Computed values

r²SCAN+rVV10 predicts that the Ag (001)/YOF (0001) interface has a vertical distance across the interface of 2.59 Å.
r²SCAN+rVV10 predicts that InSe (0001) [P-6m2]/K2PdCl4 (100) [P4/mmm] has a work per unit area to separate the interface into two free surfaces of 0.16 J m⁻², a closest atomic contact across the interface of 3.38 Å and an interfacial dipole of 0.67 eV.
DFT (r2SCAN) gives α-Ga2O3 (0001) covered by CaSi an interface energy of -3.28 J m⁻².
r²SCAN+rVV10 predicts that the Fe (110)/Pd2Si (10−11) interface has a reversible work per unit area to separate the interface into two free surfaces of 3.49 J m⁻², a W_adh (upper limit 2 × metal surface energy) of 3.49 J m⁻², a Young's contact angle of 77 degrees and a vertical distance across the interface of 1.87 Å.
r²SCAN with HSE06 band edges predicts that Si (001) covered by Mo3Si, with interfacial W (remark: this method failed its lab check) has an n-type SBH of 0.55 eV and a p-type SBH of 0.57 eV.
r²SCAN+rVV10 gives CaF2 (110) [Fm-3m]/Pd (110) [Fm-3m] (remark: an idealized interface; this method failed its lab check) a clamped-ion interfacial 1/C of 1.4 m²/F and an excess equivalent oxide thickness Δt_eq at fixed ionic positions of 0.5 Å.
r²SCAN+rVV10 with HSE06 band edges predicts that the Y2Ti2O7 (110) [Fd-3m]/GeS (001) [Pnma] interface has a valence band offset (Y2Ti2O7 relative to GeS) of -3.58 eV and a conduction band offset (Y2Ti2O7 relative to GeS) of -0.77 eV.
r²SCAN with HSE06 band edges gives 4H-SiC (000-1) covered by Re3B (remark: this method failed its lab check) an n-type SBH of 1.45 eV and a p-type SBH of 1.68 eV.
r²SCAN+rVV10 with HSE06 band edges gives the AgI (100) [F-43m]/CuInTe2 (001) [I-42d] interface, lattice match 3 (remark: not checked against measurements) a valence band offset (AgI relative to CuInTe2) of -0.61 eV and a conduction band offset (AgI relative to CuInTe2) of 0.83 eV.
HSE06+SOC gives a GaSb/GaAs1−xSbx (x = 0.6875) heterostructure (substrate: GaSb(001)) a conduction band offset (GaAs0.3125Sb0.6875 relative to GaSb) of -0.321 eV, a valence band offset (GaSb relative to GaAs0.3125Sb0.6875) of 0.033 eV, a computed band gap of GaSb of 0.589 eV and a computed band gap of GaAs0.3125Sb0.6875 of 0.300 eV.
r²SCAN with HSE06 band edges predicts that H-terminated diamond (001) covered by Ti5Ge3 (remark: this method failed its lab check) has an n-type SBH of 4.89 eV and a p-type SBH of 0.40 eV.
r²SCAN with hybrid band edges predicts that a-Ge0.7Sm0.3O1.85 on GaN (remark: a learned potential made the glass; 4f levels left out) has a valence band offset (VBO, hole barrier) of 1.381 eV.
r²SCAN+rVV10 gives F-43m NiMnSb(100) on P4/mmm MnIr(110) a work per unit area to separate the interface into two free surfaces of 3.19 J m⁻², a closest atomic contact across the interface of 2.29 Å and a work function of NiMnSb minus that of MnIr of -0.90 eV.
hybrid DFT (HSE06) predicts that S replacing Ge or Si at the interface between Ge and the Si(111) substrate (1.95×10¹⁴ per cm²) has an energy of the substitutional solute deep inside the Si region, relative to the primary interface site of 0.03 eV, an energy for Si-site substitution in the third atomic layer of Si with respect to the main interfacial site of 0.03 eV, a ΔE (substituting for Si in Si atomic layer 2, relative to the main interface site) of 0.00 eV and an energy of the substitutional solute deep inside the Ge region, relative to the primary interface site of 0.47 eV.
hybrid DFT (HSE06) gives Cu as an interstitial at the interface of In0.5Ga0.5As on InP(001) (1.43×10¹⁴ per cm²) a segregation energy from bulk InP of -0.02 eV, a segregation energy from bulk In0.5Ga0.5As of 0.11 eV and an impurity transfer energy from bulk InP to bulk In0.5Ga0.5As of -0.14 eV.
DFT (r2SCAN) predicts that InGaP2 (001) covered by LaRh2 has an interface energy of -0.50 J m⁻².
r²SCAN+rVV10 with HSE06 band edges gives 1L-WSi2N4 supported on As (01-12) (remark: this method failed a lab check: a barrier's change between two contacts, against spectra) an n-type SBH of 1.398 eV and a p-type SBH of 1.296 eV.
r²SCAN+rVV10 with dielectric-dependent hybrid r²SCAN band edges predicts that I-42d CdSnP2(110) on P-4m2 AlInAs2(112) [zincblende (110)], fit 2 (remark: not checked against measurements) has a valence band offset (CdSnP2 relative to AlInAs2) of -0.12 eV and a conduction band offset (CdSnP2 relative to AlInAs2) of -0.42 eV.
r²SCAN+rVV10 predicts that NbIr (100) [P4/mmm]/ZnSiAs2 (110) [I-42d] has a closest atomic contact across the interface of 2.40 Å and an interfacial dipole of -0.16 eV.
r²SCAN+rVV10 predicts that ScVO4 (100) [I41/amd]/Pr2O3 (0001) [P-3m1] has a work per unit area to separate the interface into two free surfaces of 1.36 J m⁻², a closest atomic contact across the interface of 1.99 Å and an interfacial dipole of 1.10 eV.
hybrid DFT (HSE06) gives I-42d CuInS2(101) on I-42d CuAlSe2(101), fit 3 (remark: this method missed its lab check) a valence band offset (CuInS2 relative to CuAlSe2) of 0.38 eV and a conduction band offset (CuInS2 relative to CuAlSe2) of -0.73 eV.
r²SCAN+rVV10 predicts that Ni3S2 (10-11) [R32]/Sb2S3 (100) [Pnma] (remark: this method failed a lab check: work of separation) has a work per unit area to separate the interface into two free surfaces of 0.45 J m⁻².
r²SCAN+rVV10 predicts that CuBSe2 (101) [I-42d]/Ga2AsP (112) [P-4m2] [zincblende (110)] has a work per unit area to separate the interface into two free surfaces of 0.98 J m⁻², a closest atomic contact across the interface of 2.17 Å and an interfacial dipole of -0.10 eV.
r²SCAN+rVV10 with HSE06 band edges predicts that Tl(0001) on LiF(001) (rock salt structure) has an n-type SBH of 5.72 eV.
r²SCAN+rVV10 predicts that Cr2AlC (0001) [P63/mmc]/Ca4Bi2O (001) [I4/mmm] (remark: this method failed a lab check: work of separation) has a work per unit area to separate the interface into two free surfaces of 1.68 J m⁻².
r²SCAN+rVV10 predicts that the Pt (111)/W-terminated WC (0001) interface (remark: this method failed its lab check) has a reversible work per unit area to separate the interface into two free surfaces of 5.93 J m⁻², a W_adh (upper limit 2 × metal surface energy) of 4.20 J m⁻² and a Young's contact angle of 0 degrees.
DFT (r2SCAN) gives Sn on CdS(0001) an interface energy of 0.37 J m⁻².
r²SCAN+rVV10 gives Ru (0001) [P63/mmc]/GaS (0001) [P63/mmc] a closest atomic contact across the interface of 2.39 Å and an interfacial dipole of 0.67 eV.
r²SCAN with HSE06 band edges predicts that AlN (000-1) covered by PdSb (remark: this method failed its lab check) has an n-type SBH of 3.29 eV and a p-type SBH of 2.32 eV.
r²SCAN+rVV10 predicts that 4H SiC (11-20)/Ba3P2O8 (0001) [R-3m] has a work per unit area to separate the interface into two free surfaces of 1.10 J m⁻², a closest atomic contact across the interface of 1.77 Å and an interfacial dipole of 4.64 eV.
r²SCAN+rVV10 gives Ni3Ge (110) [Pm-3m]/Co2MnSn (110) [Fm-3m] a work per unit area to separate the interface into two free surfaces of 4.09 J m⁻², a closest atomic contact across the interface of 2.40 Å and a work function of Ni3Ge minus that of Co2MnSn of 0.08 eV.
r²SCAN with HSE06 band edges predicts that Ru on ZnTe(110) (remark: this method failed a lab check: a barrier's change between two contacts on one III–V crystal; this method failed a lab check: a barrier's change between two nitrides or other such compounds on Si or Ge) has an n-type SBH of 1.33 eV and a p-type SBH of 0.63 eV.